{"compound": "monoclinic hafnia", "system": "Ti dopant on a Hf site adjacent to a S dopant on an O site, charge -1, spin 1/2, on the O site with 3 Hf at a mean 2.08 Å, about C1 symmetry, nucleus: O with 1 Ti at 2.12 Å and 3 Hf at 2.14 to 2.25 Å, 2.12 Å from the atom with the most spin", "method": "PBEsol on HSE06 geometries", "isotropic ¹⁷O hyperfine coupling a [MHz]": 2.73, "axial ¹⁷O hyperfine coupling b (A∥ = a + 2b) [MHz]": -2.07, "quadrupole coupling eQVzz/h of ¹⁷O [MHz]": -0.71, "net spin on the atom (in its Voronoi cell) [electrons]": 0.020}
{"compound": "monoclinic ZrO2", "space_group": "P21/c", "system": "F on O's site next to N on O's site, charge +1, spin 1/2, on the O site with 3 Zr at a mean 2.09 Å and the O site with 3 Zr at a mean 2.09 Å, about C1 symmetry, nucleus: O with 3 Zr at 2.05 to 2.19 Å, 2.8 Å from the atom with the most spin", "method": "DD-PBE0 on HSE06 geometries", "remark": "this charge is never the stable one", "isotropic ¹⁷O hyperfine coupling a [MHz]": -9.35, "axial ¹⁷O hyperfine coupling b (A∥ = a + 2b) [MHz]": -5.35, "quadrupole coupling eQVzz/h of ¹⁷O [MHz]": -0.72, "net spin on the atom (in its Voronoi cell) [electrons]": 0.032}